DFT results

We ran r2SCAN-L on hexagonal Ti<sub>4</sub>ZnN<sub>3</sub> [P6<sub>3</sub>/mmc] and found that its density of states within about 0.4 eV of the Fermi level is 0.477 states/eV per atom.

We ran vdW-DF3-opt1 on tetragonal TiNbCN [I4<sub>1</sub>md] and found that its density of states within about 0.4 eV of the Fermi level is 0.349 states/eV per atom.

We ran r2SCAN on orthorhombic Lu<sub>2</sub>ZrO<sub>5</sub> [Cmcm] and found that its mean electron mass is 0.49 electron masses.

When orthorhombic Pt<sub>5</sub>NiGeSi<sub>2</sub> [Amm2] is calculated with r2SCAN, the volume is 14.5 Å³ per atom.

We ran HSE06 on the point defect Ti<sub>Hf</sub> in trigonal HfZr<sub>2</sub>MoN<sub>4</sub> [P3m1] (site fraction 1/4) (remark: doubtful: it includes the strain energy of another functional's geometry) and found that its substitution energy is -0.10 eV.

We ran HSE06 on the (100) facet of tetragonal YMn2Ge2 [I4/mmm] (7.8 Å film) (remark: doubtful) and found that its work function is 4.24 eV.

We ran r2SCAN+D4 on the point defect V<sub>Sb</sub><sup>0</sup> in tetragonal Ga<sub>4</sub>As<sub>3</sub>Sb [I-42m] (40-atom supercell, referenced to the pure elements) and found that its defect formation energy is 3.56 eV.

We ran HSE06 on the (001) surface of Mn6Co5Pt [Immm] (18.2 Å film) and found that its net moment is 2.57 μB per atom.